Relaxed structures from a DFT study of the reaction SiH3Cl* → SiH2Cl* + H* on Si-terminated CoSi2(111) precovered with 9.9 Cl per nm²

They can include metastable forms and reference structures, such as a clean host or a free molecule. Learned potentials proposed many of the starting structures, and made any amorphous part.

A slab (Cl11Co36Si72), relaxed in rev-vdW-DF2 with the first 54 atoms held:
119
Lattice="11.3475 0 0 -5.6737 9.8272 0 0 0 30" pbc="T T F"
Si 0 2.184 6
Si 3.783 2.184 6
Si 7.565 2.184 6
Si -1.891 5.46 6
Si 1.891 5.46 6
Si 5.674 5.46 6
Si -3.782 8.735 6
Si 0 8.735 6
Si 3.783 8.735 6
Co 1.891 1.092 6.772
Co 5.674 1.092 6.772
Co 9.456 1.092 6.772
Co 0 4.368 6.772
Co 3.783 4.368 6.772
Co 7.565 4.368 6.772
Co -1.891 7.643 6.772
Co 1.891 7.643 6.772
Co 5.674 7.643 6.772
Si 0 0 7.544
Si 3.783 0 7.544
Si 7.565 0 7.544
Si -1.891 3.276 7.544
Si 1.891 3.276 7.544
Si 5.674 3.276 7.544
Si -3.783 6.552 7.544
Si 0 6.552 7.544
Si 3.783 6.552 7.544
Si 1.891 1.092 9.088
Si 5.674 1.092 9.088
Si 9.456 1.092 9.088
Si 0 4.368 9.088
Si 3.783 4.368 9.088
Si 7.565 4.368 9.088
Si -1.891 7.643 9.088
Si 1.891 7.643 9.088
Si 5.674 7.643 9.088
Co 0 0 9.861
Co 3.783 0 9.861
Co 7.565 0 9.861
Co -1.891 3.276 9.861
Co 1.891 3.276 9.861
Co 5.674 3.276 9.861
Co -3.783 6.552 9.861
Co 0 6.552 9.861
Co 3.783 6.552 9.861
Si 0 2.184 10.633
Si 3.783 2.184 10.633
Si 7.565 2.184 10.633
Si -1.891 5.46 10.633
Si 1.891 5.46 10.633
Si 5.674 5.46 10.633
Si -3.782 8.735 10.633
Si 0 8.735 10.633
Si 3.783 8.735 10.633
Si -1.868 3.258 12.174
Si 1.922 3.287 12.18
Si 5.692 3.275 12.173
Si -3.755 6.538 12.188
Si 0.003 6.542 12.177
Si 3.803 6.542 12.169
Si -5.652 9.801 12.183
Si -1.881 9.802 12.188
Si 1.891 9.804 12.178
Co 0.051 2.177 12.919
Co 7.567 2.176 12.92
Co -1.874 5.424 12.944
Co 3.816 2.158 12.97
Co 1.893 5.501 12.981
Co 5.699 5.47 12.978
Co -3.776 8.714 12.988
Co 0 8.714 12.951
Co 3.787 8.701 12.951
Si 9.479 1.091 13.598
Si 3.779 4.366 13.581
Si 1.928 1.076 13.712
Si 5.696 1.057 13.732
Si 0.031 4.355 13.733
Si 7.57 4.358 13.747
Si -1.881 7.615 13.737
Si 5.681 7.643 13.769
Si 1.884 7.675 13.785
Si 0.037 2.155 15.175
Si 7.574 2.189 15.193
Si -1.832 5.408 15.22
Si 3.772 8.694 15.219
Si 3.891 2.093 15.288
Si 5.685 5.49 15.29
Si 1.801 5.627 15.322
Si -3.751 8.702 15.302
Si -0.058 8.659 15.259
Co 3.745 4.408 15.786
Co 9.47 1.08 15.865
Co 1.939 1.084 16.021
Co 5.795 1.02 16.051
Co 0.006 4.275 16.068
Co 7.526 4.359 16.076
Co -1.894 7.526 16.074
Co 5.62 7.68 16.133
Co 1.897 7.914 16.194
Si 1.977 3.292 16.405
Si 9.443 3.163 16.548
Si 11.285 0.053 16.584
Si -3.772 6.536 16.605
Si 5.55 3.325 16.658
Si 3.684 6.533 16.732
Si -1.856 9.749 16.768
Si 2.784 9.792 17.46
Si -1.018 6.861 17.996
Cl 6.744 0.975 18.212
Cl 0.8 0.91 18.339
Cl 8.333 3.881 18.267
Cl -0.008 4.878 18.283
Cl 6.487 7.2 18.327
Cl 0.901 7.768 18.323
Cl 5.111 3.417 18.707
Cl 3.479 6.076 18.763
Cl 3.796 0.165 18.854
Cl 3.653 9.35 19.313
Cl -1.816 6.874 19.92
